Calculated properties

At the PBEsol level, a (10-10) film of Cu3Ca2 (about 11 Å thick, with Eu for the outermost Ca) shows a maximum local spin moment of 6.907 μB.
At the TASK level, OsRuSrO6 (space group P312) (remark: doubtful: a missing or small moment may come from starting with too little spin, or none) shows a maximum local spin moment of 0.002 μB.